Simulation summary

| Crystal | Symmetry | Case | Method | Remark | Result | experiment |
|---|---|---|---|---|---|---|
| InPS2Se2 | P1 | - | LDA (VWN) | - | calculated band gap 1.78 eV | - |
| LaMnSbO6 | P312 | -2% biaxial strain in the (10-10) plane | mTASK | - | magnetic moment 0.33 μB per atom | - |
| TiNb3Ta4 | P4/mmm | - | PBEsol | - | formation energy 0.02 eV per atom | - |
| MoZnN2 | P63/mmc | - | AM05 | - | lowest optical phonon at the zone centre (negative if imaginary) 68.02 cm⁻¹ | - |
| AlHgPSe | R3m | - | r²SCAN | - | formation energy -0.48 eV per atom | - |
| PtRh3Mo4 | Cmm2 | - | optPBE-vdW | - | volume 15.0 Å³ per atom | - |
| ordered Hf0.5Zr0.5Au4 | P4/m | - | PET-OMat-S (machine-learned potential) | - | lowest optical phonon at the zone centre (negative if imaginary) 52.28 cm⁻¹ | - |
| PdBaAsO6 | P312 | - | SevenNet-0 (machine-learned potential) | - | elastic constant C44 31.28 GPa; Poisson's ratio (Hill average) 0.340; longitudinal speed of sound in a polycrystal 5.085 km/s; transverse speed of sound in a polycrystal 2.502 km/s; elastic Debye temperature 338.4 K | - |
| SnLa2PbO6 | R3 | - | LDA | - | calculated band gap 2.58 eV | - |
| KCs2OI | P4/mmm | - | SevenNet-l3i5 (machine-learned potential) | - | bulk modulus 17 GPa | - |
| Mg3NCl2I | Pm | - | r²SCAN+rVV10 | - | mean distance from the Mg site to its first shell of neighbours 2.024 Å | - |
| AlPtCoMn | F-43m | - | r²SCAN | - | lattice constant a 5.959 Å; density 10.54 g/cm³; mean distance to the nearest neighbour 2.580 Å | - |
| InGaAl4N4P2 | Cm | - | MS1 | - | density of states within about 0.4 eV of the Fermi level 0.057 states/eV per atom | - |
| VW4 | R-3m | - | PBEsol | - | phonon-limited resistivity at 300 K 4.2 μΩ cm | - |
| SnGe4Si | Imm2 | at 3 GPa | HSE06 | - | longest distance from Sn to its first shell of neighbours 2.570 Å; change in volume -3.880 % | - |
| AlFe3 | Fm-3m | +2% biaxial strain in the (001) plane | r²SCAN | - | density of states within about 0.2 eV of the Fermi level 0.577 states/eV per atom; mean Fermi velocity 4.292 10⁵ m/s; spin polarisation near the Fermi level -40.99 %; largest spin moment on one atom 2.636 μB; energy relative to the unstrained cell -12.97 meV/atom; mean in-plane stress, positive in tension -2.660 GPa | unstrained AlFe3 (Fm-3m): ordered moment = 2.14 μB (for Fe, Fe I site) |
| CuNiCo | I4mm | - | EAM (force field) | - | shear modulus (Hill average) 70.81 GPa; Young's modulus (Hill average) 184.7 GPa; elastic constant C11 278.8 GPa; elastic constant C12 64.74 GPa; elastic constant C13 129.8 GPa; elastic constant C33 207.8 GPa | - |
| Sn2AlPtBa | Imm2 | - | HSE06 | - | density of states within about 0.2 eV of the Fermi level 0.266 states/eV per atom | - |
| V2CdTe4 | C2/m | - | HSE12 | - | calculated band gap 0.00 eV | - |
| AlHgTeI | P3m1 | - | PBEsol | doubtful: it relaxed to a cell whose proportions differ from the given one's by over 8% | elastic Debye temperature 126.2 K | - |
| Ti2S | P63/mmc | on the lattice of Zr2S | HSEsol | - | calculated band gap 0.00 eV | unstrained Ti2S (Pnnm): band gap = 0 eV (metallic, no gap) |
| MgNaSb | F-43m | - | PBEsol | - | lowest optical phonon at the zone centre (negative if imaginary) 179.8 cm⁻¹; birefringence (extraordinary less ordinary index) 0.000 | - |
| MgAg2SnSe3Te | Cm | - | HSE06 | - | calculated smallest direct gap 0.893 eV; hole mass (harmonic mean over directions) 0.317 m_e | - |
| Ti3TaSb2P2 | P3m1 | - | LDA | - | density of states within about 0.2 eV of the Fermi level 0.416 states/eV per atom | - |